Calculated properties

r²SCAN shifted to the HSE06 gap gives K2Ca(CO3)2 [No. 166] an onset of direct absorption at 1 per μm of 7.89 eV, a calculated onset above band gap of 1.54 eV, an onset of direct absorption at 10 per μm of 8.20 eV, a direct absorption at 589 nm of 0.00 per μm and an efficiency of an ideal solar cell 0.5 μm thick by direct absorption of 0.0 %.

r²SCAN+U predicts that lanthanum vanadium oxide (La5V2O12) [No. 5] has a mean Bader basin volume (La) of 18.9 Å³, a mean Bader basin volume (V) of 6.9 Å³ and a mean Bader basin volume (O) of 14.8 Å³.

r2SCAN gives lead yttrium uranium oxide (Pb2YUO8) [No. 65] a volume of 15 Å³/atom.

r²SCAN+rVV10 gives C18H14N2O4Zn [No. 15] an electrons per atom (filled shells, N 2p) of 3.7, a band centre from the valence band top (filled shells, N 2p) of -4.63 eV, an electrons per atom (filled shells, H 1s) of 0.7, a band centre from the valence band top (filled shells, H 1s) of -5.65 eV, an electrons per atom (filled shells, Zn 3d) of 9.9 and a band centre from the valence band top (filled shells, Zn 3d) of -4.32 eV.

r2SCAN gives La3Cu2Ga4 [Cm] a states at the Fermi level per eV per atom of its element (La 5d) of 0.64, a states at the Fermi level per eV per atom of its element (La 4f) of 0.078, a states at the Fermi level per eV per atom of its element (Cu 3d) of 0.096, a states at the Fermi level per eV per atom of its element (Ga 4s) of 0.022 and a states at the Fermi level per eV per atom of its element (Ga 4p) of 0.35.

r²SCAN+rVV10 predicts that Ag2AlAsSe4 [No. 82] has an electrons per atom (filled shells, Ag 4d) of 9.8, a band centre from the valence band top (filled shells, Ag 4d) of -3.67 eV, an electrons per atom (filled shells, Al 3p) of 1.7, an electrons per atom (filled shells, As 4s) of 2.0, a band centre from the valence band top (filled shells, As 4s) of -10.65 eV and an electrons per atom (filled shells, As 4p) of 2.6.

r2SCAN gives intermetallic V3MoMn2 [No. 123] a log moment slope with log volume of 2.07 and a hydrostatic bulk modulus of 124 GPa.

r2SCAN gives intermetallic Mg8Pd2Zn [No. 12] a shear modulus of 26.0 GPa, a Young's modulus of 67.3 GPa, a Poisson ratio of 0.29, a density of 3.75 g/cm³, a hydrostatic bulk modulus of 53.0 GPa and a universal anisotropy index of 0.96.

r2SCAN predicts that intermetallic CrFe3Ni12 [No. 123] has a plasma frequency of 3.95 eV, a rms Fermi velocity of 3.04 ×10⁵ m/s, a resistivity times mean free path of 12.2 ×10⁻¹⁶ Ω m², a lowest plasma frequency of 3.51 eV, a highest plasma frequency of 4.15 eV and a resistivity times mean free path along best axis of 11.0 ×10⁻¹⁶ Ω m².

r2SCAN gives TiZn6Al [Cmmm] a reflectance (450 nm) of 60 %, a reflectance (550 nm) of 62 %, a reflectance (633 nm) of 64 % and a reflectance (650 nm) of 64 %.

r2SCAN predicts that scandium manganese platinum silicide (Sc2MnPt3Si4) [No. 115] has an elastic constant (C11) of 208 GPa, an elastic constant (C12) of 106 GPa, an elastic constant (C13) of 132 GPa, an elastic constant (C33) of 250 GPa, an elastic constant (C44) of 63.0 GPa and an elastic constant (C66) of 77.1 GPa.

r²SCAN+U predicts that FeSeO4 [Pmn21] has a mean spins with what they induce (Fe) of 4 μB.

r2SCAN gives hafnium palladium germanide (HfPd5Ge) [No. 123] an interband ε2 (3 eV) of 17 and an interband ε2 (5 eV) of 8.1.

r²SCAN+U predicts that ytterbium copper manganese oxide (YbCu3Mn4O12) [No. 204] has a volume of 10 Å³/atom.

r2SCAN gives intermetallic Mg16ZnAl12 [No. 8] a nearest neighbours (Al–Al) of 2.66 Å, a nearest neighbours (Zn–Al) of 2.68 Å, a nearest neighbours (Mg–Al) of 2.84 Å, a nearest neighbours (Mg–Zn) of 2.94 Å and a nearest neighbours (Mg–Mg) of 3.01 Å.

r²SCAN+rVV10 predicts that LaInS3 [P21/m] has an energy above hull of 105 meV/atom, a cohesive energy of 4.78 eV/atom and a density of 4.42 g/cm³. As measured, LaInS3 (orthorhombic, Pbam) has a density of 4.58 g/cm³ (X-ray density).

r²SCAN+U predicts that barium strontium nickel oxide (BaSrNiO4) [No. 107] has a field gradient Vzz (Ba) of 1.14 ×10²¹ V/m², a field gradient's asymmetry (Ba) of 0.00, a quadrupole coupling size (Ba) of 6.53 MHz, a highest NQR line (Ba) of 3.26 MHz, a field gradient Vzz (Sr) of 0.79 ×10²¹ V/m² and a field gradient's asymmetry (Sr) of 0.00.

r2SCAN predicts that copper palladium fluoride (CuPd3F9) [No. 9] has an electron density of states mass of 16 m_e, an effective density of conduction states at 300 K of 1.6e+21 per cm³, a distance to the next conduction band of its spin of 0.00 eV, a hole mass of 29 m_e, a hole density of states mass of 16 m_e and an effective density of valence states at 300 K of 1.6e+21 per cm³.

r2SCAN gives Fe7B3 [P63mc] a plasma frequency of 3.31 eV, a rms Fermi velocity of 3.26 ×10⁵ m/s, a resistivity times mean free path of 17.7 ×10⁻¹⁶ Ω m², a lowest plasma frequency of 2.70 eV, a highest plasma frequency of 4.27 eV and a resistivity times mean free path along best axis of 11.5 ×10⁻¹⁶ Ω m².

HSE06 predicts that intermetallic SrSnBi [No. 8] has a calculated band gap with spin-orbit coupling of 0.00 eV.

r²SCAN+rVV10 shifted to the HSE06 gap predicts that sodium scandium thorium telluride (Na2Sc2ThTe6) [No. 12] has a calculated onset above band gap of 0.75 eV, an onset of direct absorption at 10 per μm of 2.40 eV, a direct absorption at 589 nm of 0.00 per μm and an efficiency of an ideal solar cell 0.5 μm thick by direct absorption of 10.3 %.

r²SCAN+rVV10 predicts that francium plutonium oxide (Fr2PuO3) [No. 36] has a distance to the next valence band of its spin of 0.10 eV.

r2SCAN predicts that intermetallic YScHg [No. 11] has a magnetisation of 0.018 T and a spin polarisation at Fermi level of 29 %.

HSE06 gives tin vanadium fluoride (Sn2VF6) [No. 15] a calculated band gap of 2.6 eV.

r²SCAN+rVV10 predicts that cesium sodium titanium sulfide (CsNaTiS3) [No. 15] has a calculated least direct gap of 1.59 eV.

r2SCAN gives In3Ga3Sn8 [Immm] a mean Bader charge (In) of 0.18 e, a mean Bader charge (Ga) of -0.06 e and a mean Bader charge (Sn) of -0.04 e.

r2SCAN predicts that lithium cerium yttrium selenide (Li4CeY3Se8) [No. 166] has a formation energy of -1.9 eV/atom.

r²SCAN+U gives LiNpO2(AsO4) [P-1] a volume of 14 Å³/atom.

r2SCAN gives Eu2Cu(SO4)2(TeO3)2 [No. 2] a shear modulus of 30.6 GPa, a Young's modulus of 77.4 GPa, a Poisson ratio of 0.26, a density of 5.23 g/cm³, a hydrostatic bulk modulus of 52.9 GPa and a universal anisotropy index of 1.0.

r²SCAN+rVV10 gives the 119Sn Mössbauer spectrum of KSnVCl6 [P312] an isomer shift against CaSnO3 or SnO2 (Sn) of 4.22 mm/s, a quadrupole splitting (Sn) of -0.31 mm/s, a field gradient Vzz (Sn) of 3.68 ×10²¹ V/m² and a field gradient's asymmetry (Sn) of 0.00.

r2SCAN gives intermetallic Ti6Mn5Ga [No. 71] a magnetic moment of 0.4 μB/atom.

r²SCAN+rVV10 predicts that C13H16AgBrN2 [No. 2] has an electron density of states mass of 10 m_e, an effective density of conduction states at 300 K of 8.1e+20 per cm³, a distance to the next conduction band of 0.01 eV, a hole mass of 12 m_e, a hole density of states mass of 7.3 m_e and an effective density of valence states at 300 K of 5e+20 per cm³.